{"formula": "MgIrCuZn", "sg": "Pmmm", "xc": "r2SCAN", "V/N [Å^3/atom]": 13.8}
{"formula": "Ta3V8W", "sg": "P3m1", "xc": "r2SCAN", "5d-projected electron count per Ta site in the occupied bands": 4.0, "occupied Ta 5d band center relative to the Fermi level [eV]": -1.69, "3d-projected electron count per V site in the occupied bands": 4.0, "occupied V 3d band center relative to the Fermi level [eV]": -1.44, "5d-projected electron count per W site in the occupied bands": 5.0, "occupied W 5d band center relative to the Fermi level [eV]": -1.94}